First-principles data

Within HSE12, K<sub>2</sub>TlBr<sub>3</sub>(001) in Immm (7.0 Å thick layer) is found to have an electron affinity of 1.22 eV. Within MACE-MPA-0 (machine-learned potential), the Cd<sub>Mg</sub> defect (next to 12 Co, 3 Mg and 1 Nb) in Mg<sub>3</sub>NbCo<sub>8</sub> in P3m1 (substituted fraction x = 1/9) is found to have a substitution energy of 0.43 eV. TiNb<sub>2</sub> in Cmcm was studied in r2SCAN, where its lattice constant a equals 3.337 Å, its lattice constant b equals 13.11 Å, its lattice constant c equals 4.832 Å, its density equals 7.341 g/cm³, its mean distance to the nearest neighbour equals 2.714 Å and its shortest distance between two atoms equals 2.693 Å. RbKAuAs(110) in Ama2 (9.7 Å thick layer) was studied in HSE06, where its ionization potential equals 2.05 eV.